| compound | system | functional | remark | standard free energy change ΔG° at 25 °C [kJ mol⁻¹] |
|---|---|---|---|---|
| aqueous conversion of [TiO(C2H4NO2)(OH)2(H2O)]⁻ (distorted octahedral, singlet, ligand bound by 1 amine N and 1 carboxyl O) to [Ti(C2H4NO2)(OH)4]⁻ (octahedral, singlet, ligand bound by 1 amine N and 1 carboxyl O) | balanced by liquid water; ligand, in any protonation state: glycinate | PBE0-D3(BJ)/SMD//B3LYP-D4 with no outer waters | not checked against measurements | -1.1 |
| aqueous conversion of [Ge(H2PO4)2(OH)2(H2O)] (trigonal bipyramidal, singlet, ligand bound by 2 phosphoryl O, protonated at phosphoryl O ×4) to [Ge(H2PO4)2(OH)2] (tetrahedral, singlet, ligand bound by 2 phosphoryl O, protonated at phosphoryl O ×4) | balanced by liquid water; ligand, in any protonation state: phosphate | LC-ωPBE-D3(BJ)/SMD//B3LYP-D4 with no outer waters | not checked against measurements | -11.7 |
| aqueous conversion of [NbO(OH)(H2O)4]²⁺ (distorted octahedral, singlet) to [NbO(OH)(H2O)5]²⁺ (pentagonal bipyramidal, singlet) | liquid water as the balancing species | r2SCAN-D4/SMD//B3LYP-D4 with no outer waters | not checked against measurements | 10.2 |
| aqueous conversion of [Sb(H2SiO4)(OH)2(H2O)]⁻ (seesaw, singlet, ligand bound by 1 O, protonated at O ×2) to [Sb(H3SiO4)(OH)3]⁻ (seesaw, singlet, ligand bound by 1 O, protonated at O ×3) | balanced by liquid water; ligand, in any protonation state: silicate | ωB97M-V/SMD//B3LYP-D4 with 12 explicit outer waters and a learned potential's vibrations | not checked against measurements; unsure by about 10 kJ/mol | 3.0 |
| aqueous conversion of [AlF4(H2O)2]⁻ (octahedral, singlet) to [AlF4]⁻ (tetrahedral, singlet) | liquid water as the balancing species | LC-ωPBE-D3(BJ)/SMD//B3LYP-D4 with no outer waters | not checked against measurements | -40.7 |
| aqueous conversion of [Bi(H3SiO4)(H2O)7]²⁺ (dodecahedral, singlet, ligand bound by 1 O, protonated at O ×3) to [Bi(H3SiO4)(H2O)5]²⁺ (pentagonal pyramidal, singlet, ligand bound by 1 O, protonated at O ×3) | balanced by liquid water; ligand, in any protonation state: silicate | r2SCAN-D4/SMD//B3LYP-D4 with no outer waters | not checked against measurements | -0.9 |
| the aqueous conversion of [Y(C6H4O2)(H2O)7]⁺ (capped square antiprismatic, singlet, ligand bound by 2 phenolic O) to [Y(C6H4O2)(H2O)5]⁺ (pentagonal bipyramidal, singlet, ligand bound by 2 phenolic O) | balanced by liquid water; ligand, in any protonation state: catecholate | r2SCAN-D4/SMD//B3LYP-D4 with no outer waters | not checked against measurements | -8.1 |
| aqueous conversion of [In(C2H4NO2)2(H2O)2]⁺ (octahedral, singlet, ligand bound by 2 amine N and 2 carboxyl O) to [In(C2H4NO2)2(H2O)3]⁺ (capped octahedral, singlet, ligand bound by 2 amine N and 2 carboxyl O) | balanced by liquid water; ligand, in any protonation state: glycinate | PBE0-D3(BJ)/SMD//B3LYP-D4 with no outer waters | not checked against measurements | 24.7 |
| aqueous conversion of [MoOCl2(OH)2(H2O)]⁻ (distorted octahedral, doublet) to [MoOCl2(OH)2]⁻ (trigonal bipyramidal, doublet) | liquid water as the balancing species | r2SCAN-D4/SMD//B3LYP-D4 with no outer waters | not checked against measurements | -4.2 |
| aqueous conversion of [Cu(C2H8N2)(H2O)]⁺ (distorted trigonal planar, singlet, ligand bound by 2 amine N) to [Cu(C2H8N2)(H2O)2]⁺ (T-shaped, singlet, ligand bound by 1 amine N) | balanced by liquid water; ligand, in any protonation state: ethylenediamine | r2SCAN-D4/SMD//B3LYP-D4 with no outer waters | not checked against measurements | 19.6 |
| aqueous conversion of [TiO(CH4N2O)(OH)2(H2O)2] (distorted octahedral, singlet, ligand bound by 1 carbonyl O) to [TiO(CH4N2O)(OH)2] (tetrahedral, singlet, ligand bound by 1 carbonyl O) | balanced by liquid water; ligand, in any protonation state: urea | r2SCAN-D4/SMD//B3LYP-D4 with no outer waters | not checked against measurements | -2.2 |
| conversion of singlet octahedral [InCl(OH)(H₂O)₄]⁺ to singlet trigonal bipyramidal [InCl(OH)(H₂O)₃]⁺ in aqueous solution | liquid water as the balancing species | ωB97M-V/SMD//B3LYP-D4 with no outer waters | not checked against measurements | 10.3 |
| aqueous conversion of [Ge(H2SiO4)(OH)4]²⁻ (trigonal bipyramidal, singlet, ligand bound by 1 O, protonated at O ×2) to [Ge(H3SiO4)(OH)5]²⁻ (octahedral, singlet, ligand bound by 1 O, protonated at O ×3) | balanced by liquid water; ligand, in any protonation state: silicate | PBE0-D3(BJ)/SMD//B3LYP-D4 with no outer waters | not checked against measurements | 7.7 |
| aqueous conversion of [FeF(H2O)5]⁺ (octahedral, quintet) to [FeF(H2O)4]⁺ (trigonal bipyramidal, quintet) | liquid water as the balancing species | PBE0-D3(BJ)/SMD//B3LYP-D4 with no outer waters | not checked against measurements | 7.3 |
| aqueous conversion of [Fe(CN)5(H2O)]³⁻ (octahedral, singlet, ligand bound by 5 C) to [Fe(CN)5]³⁻ (trigonal bipyramidal, quintet, ligand bound by 5 C) | balanced by liquid water; ligand, in any protonation state: cyanide | LC-ωPBE-D3(BJ)/SMD//B3LYP-D4 with no outer waters | not checked against measurements; a species may have a lower form | 71.2 |
| the aqueous conversion of [Ca(HO2)(OH)(H2O)5] (distorted pentagonal bipyramidal, singlet, ligand bound by 1 OH, protonated at coordinated O) to [Ca(HO2)(OH)(H2O)4] (pentagonal bipyramidal, singlet, ligand bound by 1 O and 1 OH, protonated at coordinated O) | balanced by liquid water; ligand, in any protonation state: peroxide | LC-ωPBE-D3(BJ)/SMD//B3LYP-D4 with no outer waters | not checked against measurements | -3.9 |